DFT (PBEsol) predicts that VPtNi (Pmmm, no. 47) (under biaxial strain of +3% in the (001) plane) has a d_max from Ni to its first coordination shell of 2.736 Å and a perpendicular strain ε⊥ along the (001) normal of -1.961 %.
DFT-LDA gives AgAuNi₄Sn₄ (Pm, no. 6) (uniaxial strain ε = +2.4% along [010]) a d_max from Ni to its first coordination shell of 2.821 Å and an average strain perpendicular to the loading direction of -0.812 %.
DFT (PBE) predicts that NiWO4 (P2/c) (-2.4% uniaxial strain along [100]) has a d_max from Ni to its first coordination shell of 2.070 Å and an average strain perpendicular to the loading direction of 0.711 %.
DFT-LDA gives Ni₃Sn₂Sb₂ (C2/m, no. 12) (uniaxial strain ε = +3% along [001]) a d_max from Ni to its first coordination shell of 2.826 Å and an average strain perpendicular to the loading direction of -0.994 %.
DFT (PBE) predicts that Fe₂PtNi (Cmmm, no. 65) (uniaxial strain ε = -3% along [001]) has a d_max from Ni to its first coordination shell of 2.622 Å and an average strain perpendicular to the loading direction of 0.706 %.
DFT (PBE) predicts that orthorhombic NiGe (under biaxial strain of -3% in the (010) plane) has a d_max from Ni to its first coordination shell of 2.809 Å and a perpendicular strain ε⊥ along the (010) normal of 3.839 %.
DFT (PBE) predicts that MnNi2Ge2 (Cmcm) has a d_max from Ni to its first coordination shell of 2.769 Å.
DFT (PBEsol) predicts that Ni₂GaSb (Pmn2₁, no. 31) (uniaxial strain ε = +2.4% along [001]) has a d_max from Ni to its first coordination shell of 2.953 Å and an average strain perpendicular to the loading direction of -0.725 %.
DFT-LDA predicts that NiCu₄ (C2/m, no. 12) (under biaxial strain of +0.5% in the (100) plane) has a d_max from Ni to its first coordination shell of 2.494 Å and a perpendicular strain ε⊥ along the (100) normal of -0.497 %.
DFT (PBEsol) predicts that Ni₃Al₄ (C2/m, no. 12) (uniaxial strain ε = +2% along [010]) has a d_max from Ni to its first coordination shell of 2.517 Å and an average strain perpendicular to the loading direction of -0.550 %.
DFT (PBE) gives NiFe (C2/m, no. 12) (uniaxial strain ε = +1.6% along [001]) a d_max from Ni to its first coordination shell of 2.585 Å and an average strain perpendicular to the loading direction of -0.435 %.
DFT (PBEsol) gives CoPt₃Ni₂Cu₆ (Pmm2, no. 25) a d_max from Ni to its first coordination shell of 2.661 Å.
DFT (PBEsol) predicts that PdNi₃Ge₄ (Pm, no. 6) (under biaxial strain of -1.6% in the (010) plane) has a d_max from Ni to its first coordination shell of 2.811 Å and a perpendicular strain ε⊥ along the (010) normal of 2.190 %.
DFT (PBEsol) predicts that MnFePd₃Ni₃ (Amm2, no. 38) (under biaxial strain of +3% in the (001) plane) has a d_max from Ni to its first coordination shell of 2.715 Å and a perpendicular strain ε⊥ along the (001) normal of -3.605 %.
DFT (PBEsol) gives Ag3Cu2NiSn2 (Pm) (+4.5% biaxial strain in the (001) plane) a d_max from Ni to its first coordination shell of 3.367 Å and a perpendicular strain ε⊥ along the (001) normal of -3.985 %.
DFT (PBE) predicts that CoNiSi₂ (Pmc2₁, no. 26) (at 6 GPa) has a d_max from Ni to its first coordination shell of 2.705 Å and a dilatation ΔV/V of -3.127 %.
DFT (PBEsol) predicts that PtNi₃Si₄ (Pm, no. 6) (under biaxial strain of +1.5% in the (001) plane) has a d_max from Ni to its first coordination shell of 2.770 Å and a perpendicular strain ε⊥ along the (001) normal of -1.476 %.
DFT (PBE) gives Pt₃NiGe₂Si₂ (Pm, no. 6) (uniaxial strain ε = +1.2% along [010]) a d_max from Ni to its first coordination shell of 3.023 Å and an average strain perpendicular to the loading direction of -0.419 %.
DFT (PBEsol) predicts that RuNi3Ge4 (Pm) (+1.2% uniaxial strain along [001]) has a d_max from Ni to its first coordination shell of 2.870 Å and an average strain perpendicular to the loading direction of -0.387 %.
DFT (PBE) gives TiPt₂NiSi₄ (Pm, no. 6) (under biaxial strain of +2.4% in the (010) plane) a d_max from Ni to its first coordination shell of 2.975 Å and a perpendicular strain ε⊥ along the (010) normal of -3.634 %.
DFT (PBE) gives PdNiGeSi (Pmc2₁, no. 26) a d_max from Ni to its first coordination shell of 2.469 Å.
DFT (PBE) predicts that Fe₂RuPd₂Ni₃ (Pmm2, no. 25) (under biaxial strain of -0.75% in the (010) plane) has a d_max from Ni to its first coordination shell of 2.665 Å and a perpendicular strain ε⊥ along the (010) normal of 0.804 %.
DFT (PBEsol) gives MnNiF₄ (Cmmm, no. 65) (under biaxial strain of +1.5% in the (100) plane) a d_max from Ni to its first coordination shell of 2.040 Å and a perpendicular strain ε⊥ along the (100) normal of -0.863 %.
DFT (PBE) predicts that CoNiB (Ima2, no. 46) (under biaxial strain of -0.5% in the (001) plane) has a d_max from Ni to its first coordination shell of 2.682 Å and a perpendicular strain ε⊥ along the (001) normal of 0.484 %.